Computed values

## ferroelectric o-phase (Pca21) HfO2 (001) layer between two grounded Mo (110) contacts, 8 cation planes thick, bcc Mo strained to fit the film, abrupt single-domain model, polarization counted from cubic fluorite, with 1/2 O added and 1/2 H added for each outermost cation at its top interface, polarized toward the top interface, planes counted from the interface that the polarization points away from
r²SCAN+rVV10 results
remark: not checked against measurements
density of states at the Fermi level in cation plane 7: 0.0048 per eV per cation
density of states at the Fermi level in cation plane 8: 0.075 per eV per cation

## ferroelectric o-phase (Pca21) ZrO2 (001) layer between two grounded Mo (110) contacts, 8 cation planes thick, bcc Mo strained to fit the film, abrupt single-domain model, polarization counted from cubic fluorite, with 1/2 O removed and 1/2 F added for each outermost cation at its top interface, polarized away from the top interface, planes counted from the interface that the polarization points away from
r²SCAN+rVV10 results
remark: not checked against measurements
density of states at the Fermi level in cation plane 7: 0.0082 per eV per cation
density of states at the Fermi level in cation plane 8: 0.16 per eV per cation

## a shorted capacitor of polar (Pca21) Hf0.5Zr0.5O2 (001) between Ti-ended TiN(111) electrodes, 8 cation planes thick, ordered alloy, rock-salt TiN strained to fit the film, abrupt single-domain model, polarization counted from cubic fluorite, with 1/2 O removed and 1/2 N added for each outermost cation at its top interface, polarized toward the top interface, planes counted from the interface that the polarization points away from
r²SCAN+rVV10 results
remark: not checked against measurements; the film became distorted at an interface
density of states at the Fermi level in cation plane 7: 0.025 per eV per cation
density of states at the Fermi level in cation plane 8: 0.17 per eV per cation

## metal–ferroelectric–metal stack (P4mm KNbO3 (001) film, NiAl (001) electrodes with Ni termination, short-circuited), 16 cation planes thick, ending in NbO2 below and KO above, CsCl-type NiAl strained to fit the film, abrupt single-domain model, polarized toward the top interface, reached by spontaneous reversal from the opposite polarity, planes counted from the interface that the polarization points away from
r²SCAN+rVV10 results
remark: not checked against measurements
density of states at the Fermi level in cation plane 7: 0.00061 per eV per cation
density of states at the Fermi level in cation plane 8: 1.4e-05 per eV per cation
density of states at the Fermi level in cation plane 9: 0.0010 per eV per cation
density of states at the Fermi level in cation plane 10: 2.8e-05 per eV per cation
density of states at the Fermi level in cation plane 11: 0.0024 per eV per cation
density of states at the Fermi level in cation plane 12: 8.3e-05 per eV per cation

## Pt(111)/wz-Al0.67Sc0.33N(0001)/Pt(111) heterostructure under short-circuit conditions, 8 cation planes thick, ordered alloy with zigzag chains of the rarer cation, fcc Pt strained to fit the film, abrupt single-domain model, with Ta in place of the metal of the electrode's first plane at its top interface, polarized away from the top interface, planes counted from the interface that the polarization points away from
r²SCAN+rVV10 results
remark: not checked against measurements; an electrode reconstructed
density of states at the Fermi level in cation plane 7: 0.0098 per eV per cation
density of states at the Fermi level in cation plane 8: 0.020 per eV per cation

## a shorted capacitor of polar (Pca21) Hf0.5Zr0.5O2 (001) between Pd(110) electrodes, 8 cation planes thick, ordered alloy, fcc Pd strained to fit the film, abrupt single-domain model, polarization counted from cubic fluorite, planes counted from the interface that the polarization points away from
r²SCAN+rVV10 results
remark: not checked against measurements; an electrode reconstructed
density of states at the Fermi level in cation plane 7: 0.0037 per eV per cation
density of states at the Fermi level in cation plane 8: 0.044 per eV per cation

## IrAl/Zn0.67Mg0.33O/IrAl stack in short circuit ((0001)-oriented wurtzite film, Ir-terminated (001) electrodes), 8 cation monolayers, ordered supercell with zigzag chains of the less abundant cation, CsCl-type IrAl strained to match the film in-plane, atomically abrupt single-domain model, layers indexed from the P-tail interface
r²SCAN+rVV10 results
remark: not checked against measurements; the electrode is strained by up to 6.2%
density of states at the Fermi level in cation plane 7: 0.018 per eV per cation
density of states at the Fermi level in cation plane 8: 0.079 per eV per cation

## a shorted capacitor of polar (Pca21) Hf0.5Zr0.5O2 (001) on Ti-ended TiN(111) and under Mo(110), 8 cation planes thick, ordered alloy, rock-salt TiN and bcc Mo strained to fit the film, abrupt single-domain model, polarization counted from cubic fluorite, polarized toward the top interface, planes counted from the interface that the polarization points away from
r²SCAN+rVV10 results
remark: not checked against measurements
density of states at the Fermi level in cation plane 7: 0.0089 per eV per cation
density of states at the Fermi level in cation plane 8: 0.15 per eV per cation

## shorted PbZr0.5Ti0.5O3-based FeCAP (P4mm phase, (001) orientation) with Cu(001) electrodes, 16 cation planes thick, ending in (Zr,Ti)O2 below and PbO above, ordered alloy, fcc Cu strained to fit the film, single domain, polarized toward the top interface, planes counted from the interface that the polarization points away from
r²SCAN+rVV10 results
remark: not checked against measurements
density of states at the Fermi level in cation plane 7: 3.2e-06 per eV per cation
density of states at the Fermi level in cation plane 8: 2.4e-07 per eV per cation
density of states at the Fermi level in cation plane 9: 1.6e-06 per eV per cation
density of states at the Fermi level in cation plane 10: 2.4e-06 per eV per cation
density of states at the Fermi level in cation plane 11: 3e-05 per eV per cation
density of states at the Fermi level in cation plane 12: 0.00010 per eV per cation